orthorhombic HfZrC (Pmn2₁); PBEsol; lowest zone-centre optic mode frequency (negative when imaginary) 47.86 cm-1; electron-phonon mass enhancement parameter λ 0.337; 300 K electron mean free path 5.920 nm
rhombohedral Na₃LuBr₆ (R3); PBEsol; lowest zone-centre optic mode frequency (negative when imaginary) 45.62 cm-1; average electronic part of the relative permittivity 3.134; long-wavelength refractive index n∞ averaged over polarisation directions 1.770; Δn (ne − no) 0.008
trigonal Ca₂ZnTe₃ (P-3m1); PBEsol; lowest zone-centre optic mode frequency (negative when imaginary) 49.59 cm-1; average electronic part of the relative permittivity 9.239; long-wavelength refractive index n∞ averaged over polarisation directions 3.040
tetragonal Zr₂InMg (P4/mmm); HSE06; lowest zone-centre optic mode frequency (negative when imaginary) 110.5 cm-1
YAgSe2 (P-3m1); HSE06; lowest zone-centre optic mode frequency (negative when imaginary) 33.06 cm-1
hexagonal PdNiP (P-62m); PBEsol; lowest zone-centre optic mode frequency (negative when imaginary) 94.04 cm-1
hexagonal CrS (P6₃/mmc); HSEsol (remark: not the ground state; doubtful); lowest zone-centre optic mode frequency (negative when imaginary) -730.8 cm-1
tetragonal CaZrIr₂ (P4/mmm), (001) in-plane biaxial strain of -3%; MACE-MPA-0 (machine-learned potential); lowest zone-centre optic mode frequency (negative when imaginary) 77.39 cm-1
monoclinic PbCl₄ (C2/c), P = 3 GPa; r2SCAN+D3(BJ); lowest zone-centre optic mode frequency (negative when imaginary) 38.75 cm-1
monoclinic BeZn₃Te₃S (Cm); r2SCAN; lowest zone-centre optic mode frequency (negative when imaginary) 70.17 cm-1; average electronic part of the relative permittivity 7.178; long-wavelength refractive index n∞ averaged over polarisation directions 2.679
wakefieldite (YVO₄), (001) in-plane biaxial strain of -3%; PBEsol; lowest zone-centre optic mode frequency (negative when imaginary) -32.26 cm-1; average electronic part of the relative permittivity 4.414; long-wavelength refractive index n∞ averaged over polarisation directions 2.101; Δn (ne − no) 0.199 [measured: unstrained YVO4 (tetragonal, I41/amd): refractive index 2.1 (single crystal, average index), size of the birefringence 0.23 (single crystal, at 589 nm)]
rhombohedral ZnLaPtAu (R3m); PBEsol; lowest zone-centre optic mode frequency (negative when imaginary) 78.27 cm-1; phonon resistivity ρph perpendicular to c at T = 300 K 12.88 uOhm cm; phonon contribution to the c-axis resistivity at 300 K 27.30 uOhm cm; electron-phonon mass enhancement parameter λ 0.318; 300 K electron mean free path 9.921 nm
orthorhombic CsRb₂MgBr₅ (Immm), +1.5% biaxial strain parallel to (100), zero out-of-plane strain; PBEsol; lowest zone-centre optic mode frequency (negative when imaginary) 31.46 cm-1; average electronic part of the relative permittivity 2.841; long-wavelength refractive index n∞ averaged over polarisation directions 1.685
triclinic SrAuF₅ (P-1), lattice fixed to that of CaAuF₅; r2SCAN; lowest zone-centre optic mode frequency (negative when imaginary) -173.0 cm-1; average electronic part of the relative permittivity 2.313; long-wavelength refractive index n∞ averaged over polarisation directions 1.521
BaAl2S4 (I422); PET-OMat-S (machine-learned potential); lowest zone-centre optic mode frequency (negative when imaginary) 45.43 cm-1
tetragonal Au₂ZnSnTe₄ (I-4); PET-OMAD-S (machine-learned potential); lowest zone-centre optic mode frequency (negative when imaginary) 20.41 cm-1